Formula; Space group; Method; Mean atoms-in-molecules (AIM) charge on Cs [e]; Mean atoms-in-molecules (AIM) charge on Gd [e]; Mean atoms-in-molecules (AIM) charge on V [e]; Mean atoms-in-molecules (AIM) charge on O [e]
trigonal Cs₃GdV₂O₈; P-3m1; DFT-r2SCAN; 0.87; 2.23; 2.23; -1.16